With LAK, we obtain for Ba1 Pt5 (space group P6/mmm, no. 191) a D(E) averaged from about 0.2 eV below to about 0.2 eV above E_F of 0.624 states/eV per atom.

Calculations on In4 P3 Sb1 (space group P4̄3m, no. 215) (biaxially strained by +1.5% in the (001) plane) with r²SCAN yield an E(ε) − E(0) of 3.107 meV atom⁻¹ and an avg. in-plane stress (+ = tension) of 1.195 GPa.

With SevenNet-0 (machine-learned potential), we obtain for C2 Ge1 Re4 Si1 Y2 (space group Amm2, no. 38) (biaxially strained by +1.6% in the (001) plane) a volume per atom of 16.2 Å3/atom.

With LDA, we obtain for defect chalcopyrite CdGa2Se4 (space group I-4) (+4.5% biaxial strain in the (001) plane, other dimensions held) a calculated E_g of 0.97 eV. Experiment gives unstrained CdGa2Se4 (I-4) a band gap of 2.43 eV (single crystal, photoelectric measurements).

With PBE, we obtain for C1 Ti1 W1 (space group R3m, no. 160) a calculated E_g of 0.00 eV.

Calculations on macedonite (PbTiO₃) with r²SCAN (remark: doubtful) yield a unit-cell parameter c of 4.365 Å and a smallest separation between any lead atom and another atom of 2.496 Å. As measured, it has a = 3.9, c = 4.142 Å (tetragonal perovskite, 298 K, X-ray powder diffraction).

With PBEsol, we obtain for Cd2 S3 Se1 Zn2 (space group P3m1, no. 156) (remark: doubtful) a ⟨ε_∞⟩ of 6.564 and a mean long-wavelength refractive index of 2.562.

With PBEsol, we obtain for Mn1 S2 (space group Pa3̄, no. 205) (-0.75% [111] uniaxial strain) a lattice parameter a of 5.431 Å, a crystallographic density D_x of 4.936 g/cm³, an average nearest-neighbour interatomic distance of 2.251 Å, a shortest Mn–neighbor distance in the first coordination shell of 2.256 Å, a maximum distance from Mn to its first-shell neighbors of 2.268 Å and a mean transverse strain ε_trans of 0.217 %. Measurements on unstrained Mn1 S2 (hauerite (pyrite type), Pa-3) find a density of 3.463 g/cm³ (natural mineral, specific gravity).

Calculations on Cr1 Mn1 P2 S6 (space group C2, no. 5) (biaxially strained by +1% in the (001) plane) with rev-vdW-DF2 yield a maximum distance from P to its first-shell neighbors of 2.198 Å and a strain component in the direction normal to (001) of -0.530 %.

With PBE, we obtain for a sheet of MoO2 an IP of 6.65 eV.

With EAM (force field), we obtain for TiTaWCo9 (space group P3m1) a volume per atom of 12.4 Å3/atom.

Calculations on Tl2Fe2O3 (space group P21/c) with r²SCAN yield a net magnetization of 0.00 Bohr magnetons per atom.

With B3LYP, we obtain for NaLiCl2 (space group P4/mmm) (-4.5% biaxial strain in the (001) plane) a calculated E_g of 7.44 eV.

With PBEsol, we obtain for Al1 Ga1 P2 (space group P4̄m2, no. 115) (uniaxially strained by +1.5% along [001], zero transverse strain) a frequency of the lowest Γ-point optical mode (negative values denote imaginary frequencies) of 119.1 cm^-1, a ⟨ε_∞⟩ of 9.522 and a mean long-wavelength refractive index of 3.086.

With rSCAN, we obtain for B1 CsH a calculated E_g of 2.60 eV. In the lab, CsH (Fm-3m) shows a band gap of 4.4 eV (at zero pressure).

With PBE0@PBE, we obtain for Br2 Ca4 N1 Sb1 (space group I4̄m2, no. 119) (at a pressure of 2 GPa) a calculated E_g of 2.91 eV.

With rigid-ion Morse (force field), we obtain for cubic perovskite SrTiO₃ (applied [110]–[001] shear of +0.75%) an E(ε) − E(0) of 0.267 meV atom⁻¹ and a shear stress of 0.944 GPa.

Calculations on cubic antiperovskite Ca₃NP with PBEsol yield a calculated E_g of 0.69 eV.

Calculations on In2GaAlN4 (space group P3m1) (-1% biaxial strain in the (0001) plane) with PBEsol yield a calculated lowest direct band-gap energy E_dir of 0.412 eV.

Calculations on Ag10 K1 Y1 (space group P6/mmm, no. 191) with PET-OMAD-S (machine-learned potential) yield a frequency of the lowest Γ-point optical mode (negative values denote imaginary frequencies) of 19.60 cm^-1.

With SCAN, we obtain for Al3 Co1 Cu1 (space group P3m1, no. 156) a D(E) averaged from about 0.2 eV below to about 0.2 eV above E_F of 0.253 states/eV per atom.

With r²SCAN, we obtain for Ge1 Si1 (space group P6₃mc, no. 186) (biaxially strained by -4.5% in the (0001) plane) (remark: doubtful: the gap is so narrow that the bands may be crossed or inverted) a calculated lowest direct band-gap energy E_dir of 0.719 eV.

With PBE+D3, we obtain for CsLaS2 (space group R-3m) (+4.5% shear strain between [0001] and [1-100]) a calculated lowest direct band-gap energy E_dir of 2.640 eV.

Calculations on ZnHfP2 (space group R3m) (at 4 GPa) with PBE (remark: without LO-TO splitting) yield a top zone-centre optical mode of 376 cm^-1.